DFT results

amorphous InGaZnO4 of low density (5.24 g/cm³), O atom (bonded to 3 In; 2.21 Å from the defect) at an O vacancy (charge 0; the missing O was bonded to 3 In and 1 Zn; nearest metals In at 1.5 Å, In at 2.0 Å, Zn at 2.8 Å, In at 2.8 Å and In at 3.3 Å) by LAK on r2SCAN geometries (remark: such values missed their lab check; a learned potential made the glass) -> ¹⁷O C_Q -3.43 MHz